DFT results

ordered Sr0.75Ca0.25Si2 [R32], V_Si⁰ defect (site 2 of 2), periodic cell with 24 atoms by r²SCAN => average nearest-neighbor outward relaxation at the defect site -0.032 angstrom, largest displacement magnitude among host-lattice atoms 0.406 angstrom